Calculated properties

| Crystal | Symmetry | Functional | Remark | Result |
|---|---|---|---|---|
| cubic Tb3Al | Pm-3m | r2SCAN meta-GGA | 4f moments left out; the magnetic order is undecided | largest atom-resolved magnetic moment 0.16 μB; magnetization 0.08 T; absolute spin polarisation at the Fermi level 5 %; E(lowest non-FM order) − E(FM) 2 meV per magnetic atom |
| orthorhombic CaBi3O7 | Pnma | r2SCAN+rVV10 | - | E_form -1.48 eV/atom |